First-principles data

* monoclinic HfO2 (P21/c), Nb on Hf's site next to interstitial H, charge 0, atom: Nb with 1 H at 1.70 Å and 7 O at 1.96 to 2.29 Å, part of the defect: HSE06 ΔSCF on r2SCAN geometries (remark: such values missed their lab check, which had only other elements) Nb 3d core-level binding energy shift relative to substitutional Nb on the Hf site in charge state +1 -1.47 eV
* amorphous In-Ga-Zn oxide (In:Ga:Zn = 1:2:1), In atom (bonded to 4 O; to 5 O without the defect; 2.45 Å from the defect) at an O vacancy (charge 0; the missing O was bonded to 1 In, 1 Ga and 1 Zn; nearest metals Ga at 1.6 Å, Zn at 1.8 Å, In at 2.5 Å, Zn at 3.2 Å and Ga at 3.3 Å): r²SCAN (remark: such values missed their lab check, which had only other elements; a learned potential made the glass) ¹¹⁵In quadrupole coupling C_Q (eQV_zz/h) -225 MHz, quadrupolar asymmetry 0.20
* C substituting for O, with H added, near the a-HfO2/a-InGaZnO4 interface, 6.7 Å deep in a-InGaZnO4, measured from interface 1: HSE06 (remark: one site in one model; the passivant doesn't stay bonded at the defect) integrated spin density in charge state +7 0.00 Bohr magnetons
* gaseous Mo(CO)3(PMe3), name: tricarbonyl(trimethylphosphine)molybdenum: binary-encounter-Bethe (BEB) theory on G0W0 levels//ωB97X-D3(BJ) (remark: not checked against measurements) σ_ion (total, electron impact, 8 eV) 0.428 Å², σ_ion (total, electron impact, 10 eV) 1.72 Å², σ_ion (total, electron impact, 12 eV) 3.15 Å², σ_ion (total, electron impact, 15 eV) 5.77 Å², σ_ion (total, electron impact, 20 eV) 12.2 Å², σ_ion (total, electron impact, 30 eV) 21.2 Å²